Calculated properties

| Compound | Symmetry | System | Theory | Remark | Result |
|---|---|---|---|---|---|
| monoclinic HfO2 | P21/c | Sc on Hf's site next to a vacancy of O, charge +2, spin 1/2, on the O site with 3 Hf at a mean 2.08 Å, about C1 symmetry, nucleus: Hf with 7 O at 2.04 to 2.26 Å, 4.61 Å from the atom with the most spin | HSE06 | - | Voronoi spin population of the atom 0.002 electrons; site-projected net spin of p character (PAW sphere) 0.001 electrons; d contribution to the site's PAW-sphere spin magnetisation 0.001 electrons |
| the gas-phase oxidative addition Pt(CH3)2(cod) + GeH4 → PtH(GeH3)(CH3)2(cod) | - | cod: 1,5-cyclooctadiene | ωB97M-V//ωB97X-D3(BJ) | - | Eckart tunneling correction factor for the highest transition state at 100 °C 1; Eckart tunneling correction factor for the highest transition state at 200 °C 1; Eckart tunneling correction factor for the highest transition state at 300 °C 1; Eckart tunneling correction factor for the highest transition state at 400 °C 1 |
| Al3Ir | P63/mmc | free-standing 1.2 nm thick (10-10) film, 10 atomic layers, both faces Al-terminated | r2SCAN | not checked against measurements; partly reconstructed from the ideal cut | energy ΔE above the bulk crystal at T = 0 K with Al metal as the reservoir for atoms in excess of stoichiometry 0.246 eV/atom; excess energy per unit nominal surface area at 0 K with metallic aluminum as the reference for surplus atoms 1.55 J/m^2 |
| Co(CO)$_4$* → Co(CO)$_3$* + CO* on the (110) face of CoAl, Al/Co-terminated, with 2.2 CH$_3$CH(CH$_2$)CH$_3$ nm⁻² preadsorbed | - | 0.91 nm² surface supercell | harmonic transition-state theory on rev-vdW-DF2 | this method missed its lab check on clean surfaces' barriers; it may split as it lands; may be too fast, as any rise to the separated fragments isn't counted | log10(k$_f$/s⁻¹) at 200 °C 12.3; log10(k$_f$/s⁻¹) at 300 °C 12.4; log10(k$_f$/s⁻¹) at 400 °C 12.4 |
| (101) surface of α-cristobalite SiO$_2$ with 4.9 Q³ silanols/nm² | - | band of the O-H stretch of OH bonded to Si (one mode per cell) at the reacting site after the step O-SiMe3* + SiCl4 → O-SiCl3* + SiMe3Cl (earlier: SiMe3(NMe2) binds at O-H and loses NMe2 as HNMe2), 1.6 nm² supercell | PBEsol | not checked against measurements; the product may have lower forms | I$_{IR}$ per cell (E ⊥ surface) 44 km/mol |
| gas-phase exchange BHCl$_2$ + BH$_3$ = 2 BH$_2$Cl | - | - | collision theory for hard spheres 5 Å across | not checked against measurements; no saddle was found, and the real rate may be far lower | upper-bound log₁₀[k$_∞$(100 °C)/(cm³ molec⁻¹ s⁻¹)] -9.2; upper-bound log₁₀[k$_∞$(200 °C)/(cm³ molec⁻¹ s⁻¹)] -9.2; upper-bound log₁₀[k$_∞$(300 °C)/(cm³ molec⁻¹ s⁻¹)] -9.1; upper-bound log₁₀[k$_∞$(400 °C)/(cm³ molec⁻¹ s⁻¹)] -9.1 |
| bilayer of PtSSe (Se-Pt-S from the bottom) on GaS midway between AbbA BcA and AbbA CaB stacking | - | bottom-up stacking notation, uppercase anions, strained into a commensurate 1×1 cell | optB86b-vdW | not checked against measurements | electrostatic potential step Δφ across the slab (vacuum above minus below) -814.3 mV |
| amorphous In-Ga-Zn oxide (In:Ga:Zn = 10:1:1) | - | O atom (bonded to 3 In and 1 Zn at 2.03 to 2.28 Å), defect-free, quenched sample 6 | r2SCAN with semicore states | such values missed their lab check; a learned potential made the glass | C_Q(¹⁷O) -2.76 MHz |
| a free-standing (101) film of 5 cation layers cut from polar orthorhombic (Pca21) ZrO2 | - | polar axis c, bare | PBEsol on r2SCAN+rVV10 geometries | not checked against measurements | parent bulk phase energy with the monoclinic (P21/c) bulk set to zero 52.3 meV per cation |
| 4H-carborundum | P6$_3$mc | carbon–silicon defect pair ($\mathrm{C_{Si}}$–$\mathrm{Si_{C}}$), 4H host, C-sublattice h site and Si-sublattice k site, +1 charge state, spin-1/2, near-Cs symmetry | DD-PBE0 on HSE06 geometries | - | spin population summed over all C atoms 0.49 electrons; spin population summed over all Si atoms 0.51 electrons |
| gaseous InMe(Me-amd) | - | name: (N,N'-dimethylacetamidinato)(methyl)indium | binary-encounter-Bethe (BEB) theory on G0W0 levels//ωB97X-D3(BJ) | not checked against measurements | electron-impact ionisation rate coefficient for Maxwellian electrons at kT = 2 eV 1.4e-15 m³/s; electron-impact ionisation rate coefficient for Maxwellian electrons at kT = 3 eV 7.9e-15 m³/s; electron-impact ionisation rate coefficient for Maxwellian electrons at kT = 5 eV 4e-14 m³/s; electron-impact ionisation rate coefficient for Maxwellian electrons at kT = 10 eV 1.8e-13 m³/s |
| β-Si$_3$N$_4$(0001) surface with 6.0 OH and 6.0 NH groups per nm² | - | C atom (bonded to 3 H and Al; one of 2 alike) of intact adsorbed AlMe2Cl, surface coverage 0.67 nm⁻² | r2SCAN+rVV10 | the surface is metastable, as it has a lower form; a bond of the surface opens | minimum C–H bond length 1.09 Å; largest bonded C–H distance 1.10 Å; C-Al bond distance 1.96 Å; perpendicular height above the outermost heavy atom of the adsorbate-free substrate 2.3 Å |
| tetragonal (P42/nmc) ZrO2 with Sr on 6.25% of the cation sites and W on 6.25% of the cation sites | - | stress-free, one quasi-random Zr28Sr2W2O64 cell | r2SCAN+rVV10 | not checked against measurements | mean high-frequency relative permittivity 5.06 |
| wurtzite GaN | P63mc | Ge on Ga's site next to a vacancy of N, net spin 0 μB at charge +2 and 1 μB at charge +1, in a metastable form at charge +1 | DD-r2SCAN | the pair isn't bound at some charges | mass-weighted atomic displacement between the relaxed +2 and +1 charge states 3.78 amu^½ Å; ΔR$_{max}$ between charge states +2 and +1 0.25 Å |
| amorphous Ga-Zn oxide (Ga:Zn = 1:2) | - | O atom (bonded to 2 Ga and 1 Zn at 1.85 to 1.96 Å), defect-free, quenched sample 4 | r2SCAN with semicore states | such values missed their lab check; a learned potential made the glass | C_Q(¹⁷O) 4.12 MHz |
| gaseous Ru(N(CH3)2)F4 | - | - | ωB97M-V//ωB97X-D3(BJ) | - | spin multiplicity of the ground state 2 |